First-principles data

We ran RPBE on interstitial N at the Σ5 (310)[001] symmetric tilt grain boundary in θ-CuAl2 (one solute per 0.91 nm² of boundary area) (remark: not checked against measurements) and found that its Rice-Wang strengthening energy per solute atom (positive = strengthening, negative = embrittling), solute left at its as-cleaved site is -0.22 eV. When interstitial C at the metastable form of the coincidence interface of IrAl(110) with O-terminated α-quartz SiO2(0001) (areal solute density 1/1.27 nm⁻², commensurate 10:6 surface cells, θ = 0°, ε(SiO₂) = 1.4%, -0.6%) is calculated with RPBE (remark: the same calculation in r2SCAN missed its lab check; an idealized interface, with no sites tried inside the SiO2; the partner has distorted; the clean interface may be only metastable; the conductor would break within itself first; the fracture surfaces are metastable; the bare oxygen-rich face may have a lower form), the Δ(2γ_int) per solute atom in the Rice-Wang model, solute on the IrAl fracture surface (negative = embrittling) is -0.09 eV.